Calculated properties

| compound | space group | system | method | result | experiment |
|---|---|---|---|---|---|
| rock-salt CsBr | Fm-3m | - | r2SCAN+rVV10 | ΔE$_f$ -2.0 eV atom⁻¹ | CsBr (Pm-3m): formation enthalpy = -97.5 kcal/mol, or -2.11 eV/atom (single crystal, 298 K) |
| CoNi2CuGa6 | P3m1 | (20-21) surface, no spin | r²SCAN | surface energy per unit area 1.5 J m-2 | - |